DFT results

bixbyite In2O3 [Ia-3, cubic], vanadium substituting for In, charge +1, spin 1/2, on the In site with 6 O at a mean 2.19 Å, about C2 symmetry, nucleus: In with 6 O at 2.15 to 2.35 Å, 3.37 Å from the atom with the most spin, mean of 2 alike by DD-PBE0 on HSE06 geometries → indium-115 quadrupole coupling constant eQV_zz/h 213 MHz, atomic spin population (Voronoi partitioning) 0.002 electrons